{"compound": "BiGa2Se4", "space_group": "P4/nnc, no. 126", "method": "r²SCAN+rVV10 shifted to the HSE06 gap", "refractive index at long wavelengths": 2.87, "electronic permittivity": 8.21, "refractive index at 589 nm": 3.18, "birefringence at long wavelengths": 0.077, "birefringence at 589 nm": 0.126, "Abbe number": 6.7}
{"compound": "FrRa2Zn2F9", "space_group": "R3m, no. 160", "method": "r²SCAN shifted to the HSE06 gap with spin–orbit coupling", "refractive index at long wavelengths": 1.59, "electronic permittivity": 2.54, "refractive index at 589 nm": 1.60, "birefringence at long wavelengths": 0.005, "birefringence at 589 nm": 0.005, "Abbe number": 86}
{"compound": "C11H12N4O3S", "space_group": "P-1", "method": "r²SCAN+rVV10 shifted to the HSE06 gap", "refractive index at long wavelengths": 1.82, "electronic permittivity": 3.32, "refractive index at 589 nm": 1.88, "birefringence at long wavelengths": 0.410, "birefringence at 589 nm": 0.490, "Abbe number": 17}
{"compound": "K2CdI2Br2", "space_group": "Ama2, no. 40", "method": "r²SCAN+rVV10 shifted to the HSE06 gap", "refractive index at long wavelengths": 1.83, "electronic permittivity": 3.35, "refractive index at 589 nm": 1.88, "birefringence at long wavelengths": 0.061, "birefringence at 589 nm": 0.074, "Abbe number": 23}